formula  case  functional  remark  energy of the 0/-2 transition level relative to the valence-band edge of Si0.25Ge0.75 [eV]
Si vacancy near the interface between SiO2 and relaxed Si0.25Ge0.75(001)  0.2 Å from interface 1 in a-SiO2, coordinated by 2 O and 2 Si  HISS  one site in one model; the defect moves or rebonds away from this site; includes a wider rearrangement of the stack; not converged with the cell's size; the same calculation in HSE06 missed its lab check  0.91